DFT results

Crystal  Space group  Functional  Result
V₂CaK₂O₇  P1̄, no. 2  r2SCAN  second-order elastic constant C45 0.9 GPa; second-order elastic constant C46 -0.5 GPa; second-order elastic constant C56 -5.2 GPa
LaSr₃Te₄  Cmmm, no. 65  r2SCAN+rVV10  density of states at the Fermi energy 0.31 per eV per atom
GeNb₂O₆  Cc, no. 9  r2SCAN shifted to the HSE06 gap  long-wavelength limit of the optical refractive index n∞ 2.37; electronic contribution to the dielectric constant 5.62; n(589 nm) 2.52; long-wavelength birefringence 0.138; refractive-index anisotropy at 589 nm 0.215; photon energy at which the direct absorption coefficient reaches 1 μm⁻¹ 2.75 eV
Pt₄Y₃  R3̄, no. 148  r2SCAN  second-order elastic constant C11 156 GPa; second-order elastic constant C12 102 GPa; second-order elastic constant C13 97.3 GPa; second-order elastic constant C33 200 GPa; second-order elastic constant C44 35.7 GPa; second-order elastic constant C14 1.3 GPa